DFT results

## Hf2W3Mn in R-3m, on the lattice of Hf2Cr3Mn
GGA-PBEsol results
lowest optical phonon at the zone centre (negative if imaginary): 136.2 cm⁻¹